Simulation summary

When N at the O position in ilmenite-type CuVO₃ [R3̄, rhombohedral] is calculated with r2SCAN with HSE06 band edges, the number of unpaired spins in charge state 0 is 1 and the number of unpaired spins in charge state -1 is 0.00.